PbNiF6 [R-3] by r2SCAN+U -> rms displacement along one axis at 298 K (Pb) 0.089 Å, rms displacement along one axis at 298 K (Ni) 0.091 Å, rms displacement along one axis at 298 K (F) 0.122 Å
Ni₂ZrP₂ [I4/mmm] by r²SCAN -> volume 12.9 Å³ per atom
BaSiO₃ [C2/c] by r²SCAN (remark: without LO-TO splitting) -> highest zone-center phonon 1118 cm⁻¹
cubic K₂CsSb, mobile electrons by HSE06 + SOC -> highest power factor over relaxation time (300 K) 7.2 ×10¹⁰ W/(m K² s), highest power factor over relaxation time (600 K) 23 ×10¹⁰ W/(m K² s), highest power factor over relaxation time (900 K) 43 ×10¹⁰ W/(m K² s)
Cs₂V₂O₆·H₂O [Pbcm] by r²SCAN -> mean on site force constant (Cs) 29 N/m, mean on site force constant (V) 803 N/m, mean on site force constant (O) 293 N/m, mean on site force constant (H) 269 N/m
Ba₅B₃O₉Br [C222₁] by r²SCAN (remark: signs depend on the cell's orientation) -> piezoelectric stress coefficient (e14) 0.04 C/m², piezoelectric stress coefficient (e25) 0.40 C/m², piezoelectric stress coefficient (e36) -0.14 C/m²
ordered Ca₂Ge₀.₅Si₀.₅ [R-3m] by r²SCAN -> vibrational free energy (50 K) 30 meV/atom, vibrational free energy (100 K) 26 meV/atom, vibrational free energy (200 K) 8 meV/atom, vibrational free energy (298 K) -22 meV/atom, vibrational free energy (600 K) -156 meV/atom, vibrational free energy (1000 K) -393 meV/atom
Ba2IrO5 [Pnma] by r2SCAN and HSE06 -> strongest infrared line 598 cm-1, strongest infrared line's intensity 1061 km/mol, total infrared intensity 7878 km/mol, highest polar longitudinal frequency 742 cm-1
MnAl2Sb2(PO4)6 [R-3] by r2SCAN+U and HSE06 -> static dielectric constant 7.3
salesite CuIO₄H by r2SCAN+rVV10 -> energy above hull 0.0 meV/atom, cohesive energy 3.41 eV/atom, density 5.13 g/cm³, formation energy with spin-orbit coupling -0.638 eV/atom; vs measured: density 4.77 g/cm³ (salesite, single crystal, measured specific gravity)
YNaCs₂Sb₂ [Ibam] by r2SCAN+rVV10 (remark: without LO-TO splitting) -> highest zone-center phonon 203 cm⁻¹
Zn₂AgF₅ [Cmcm] by r²SCAN -> static dielectric constant 7.9
AgY₂O₄ [I4/mmm] by r²SCAN (remark: has imaginary modes; without LO-TO splitting) -> highest zone-center phonon 729 cm⁻¹
BiAsSe₃ [P2₁/m] by HSE06 + SOC -> undoped conductivity over relaxation time (third, 300 K) 0.0017 ×10¹⁸ per Ω m s, undoped conductivity over relaxation time (third, 600 K) 0.12 ×10¹⁸ per Ω m s, undoped conductivity over relaxation time (third, 900 K) 0.70 ×10¹⁸ per Ω m s
Sn₃Mg₂O₈ [C2/m], evaluated at temperature T = 600 K by r²SCAN -> frequency below which heat is carried (50%) 65 cm-1, frequency below which heat is carried (90%) 179 cm-1
C₁₂H₁₂F₄O₈Zn [P-1], positive charge carriers (holes) by HSE06 + SOC (remark: The holes are so heavy that they may hop rather than move in bands, which the calculation assumes) -> Seebeck coefficient at 300 K (doping 1e+18 per cm³) 730 μV/K, Seebeck coefficient at 300 K (doping 1e+19 per cm³) 532 μV/K, Seebeck coefficient at 300 K (doping 1e+20 per cm³) 332 μV/K, Seebeck coefficient at 300 K (doping 1e+21 per cm³) 122 μV/K